When orthorhombic Ag$_3$Cl$_2$Br in Immm, #71 is calculated with PET-OMat-S (machine-learned potential), the mean atomic volume is 23.0 Å3/atom.